Calculated properties

According to r2SCAN meta-GGA, the Va_Se^× defect in Sn3NaK3Se8 [P4/nbm] has a change in net spin moment caused by a single vacancy of 0.00 μ_B. According to r2SCAN meta-GGA, the Va_Co^× defect in AlCo2Si2 [P-3m1] has a change in net spin moment caused by a single vacancy of 0.00 μ_B. At the r2SCAN+rVV10 level, a neutral Ag vacancy in AgIn3As2Te2 [P-4m2] shows a change in net spin moment caused by a single vacancy of 0.00 μ_B. According to DFT (PBEsol), the Va_Ir^× defect in Ir2Pr2Li [Immm] (remark: 4f moments left out) has a change in net spin moment caused by a single vacancy of 0.00 μ_B. According to r2SCAN+rVV10, the Va_Te^× defect in AgErTe2 [P-42_1m] (remark: 4f moments left out) has a change in net spin moment caused by a single vacancy of 0.00 μ_B. At the r2SCAN+U level, the Va_O^× defect in V3Mn2O8 [Pca2_1] shows a change in net spin moment caused by a single vacancy of 2 μ_B. At the r2SCAN meta-GGA level, the Va_O^× defect in Mo12ZnCu8Li6O48 [P1] shows a change in net spin moment caused by a single vacancy of 0.94 μ_B. At the r2SCAN meta-GGA level, the Va_O^× defect in Ti3PbO7 [P2_1/m] shows a change in net spin moment caused by a single vacancy of 0.00 μ_B. At the r2SCAN meta-GGA level, a neutral Mg vacancy in BaMg2Ag9 [I41/amd] shows a change in net spin moment caused by a single vacancy of 0.00 μ_B. At the r2SCAN meta-GGA level, the Va_Se^× defect in Pd3Nb2Se8 [Pbam] shows a change in net spin moment caused by a single vacancy of 0.00 μ_B. At the r2SCAN meta-GGA level, the Va_O^× defect in Ta2MgO6 [P4_2/mnm] shows a change in net spin moment caused by a single vacancy of 0.00 μ_B. At the r2SCAN meta-GGA level, a neutral O vacancy in K4HfO4 [P-1] shows a change in net spin moment caused by a single vacancy of 0.00 μ_B. According to r2SCAN meta-GGA, a neutral C vacancy in HfNbC2 [R-3m] has a change in net spin moment caused by a single vacancy of 0.00 μ_B. At the r2SCAN meta-GGA level, a neutral Al vacancy in MgAl2GeN4 [I-42m] shows a change in net spin moment caused by a single vacancy of 3 μ_B. According to r2SCAN meta-GGA, the Va_Ge^× defect in Mn3Ge5Br16 [Cm] has a change in net spin moment caused by a single vacancy of 0.00 μ_B. At the r2SCAN+U level, the Va_O^× defect in ferrous pseudobrookite (Ti2FeO5) shows a change in net spin moment caused by a single vacancy of 0.00 μ_B. According to r2SCAN+rVV10, the Va_S^× defect in grumiplucite (HgBi2S4) has a change in net spin moment caused by a single vacancy of 0.00 μ_B. At the r2SCAN+U level, a neutral V vacancy in Mg4VO5 [I4/m] shows a change in net spin moment caused by a single vacancy of 1 μ_B. According to r2SCAN meta-GGA, the Va_Al^× defect in AlSiTe [R-3m] has a change in net spin moment caused by a single vacancy of 0.00 μ_B. At the r2SCAN meta-GGA level, a neutral Cu vacancy in Cu2CdGeTeS3 [Cm] shows a change in net spin moment caused by a single vacancy of 0.00 μ_B. According to r2SCAN+rVV10, the Va_La^× defect in Bi2PdLa [P4/nmm] has a change in net spin moment caused by a single vacancy of 0.00 μ_B. At the r2SCAN meta-GGA level, the Va_Bi^× defect in Pt2BiO4 [I4_1/a] shows a change in net spin moment caused by a single vacancy of 0.00 μ_B. According to r2SCAN meta-GGA, the Va_Ba^× defect in In7Ag12Ba2 [P-6] has a change in net spin moment caused by a single vacancy of 0.00 μ_B. According to r2SCAN meta-GGA, a neutral S vacancy in Ba2ZnS3 [Pnma] has a change in net spin moment caused by a single vacancy of 0.00 μ_B. According to r2SCAN meta-GGA, the Va_Pt^× defect in GaPt3Mg2 [R-3m] has a change in net spin moment caused by a single vacancy of 0.00 μ_B. According to r2SCAN meta-GGA, the Va_S^× defect in Pd2BaS4 [P2_1/m] has a change in net spin moment caused by a single vacancy of 0.00 μ_B. At the r2SCAN meta-GGA level, a neutral Pt vacancy in Ca2Pt2Ag [Immm] shows a change in net spin moment caused by a single vacancy of 0.00 μ_B. At the r2SCAN meta-GGA level, the Va_Cu^× defect in Au5Cu4 [I4/mmm] shows a change in net spin moment caused by a single vacancy of 0.00 μ_B. At the r2SCAN+rVV10 level, the Va_S^× defect in As2Te2S [R-3m] shows a change in net spin moment caused by a single vacancy of 0.00 μ_B. At the r2SCAN meta-GGA level, the Va_Ti^× defect in TiSmGe [P4/nmm] (remark: 4f moments left out) shows a change in net spin moment caused by a single vacancy of 1.6 μ_B. At the r2SCAN meta-GGA level, a neutral N vacancy in ErNbN2 [P63/mmc] (remark: 4f moments left out) shows a change in net spin moment caused by a single vacancy of 1.01 μ_B. According to r2SCAN meta-GGA, the Va_S^× defect in Cu2GeTe2S [Imm2] has a change in net spin moment caused by a single vacancy of 0.00 μ_B.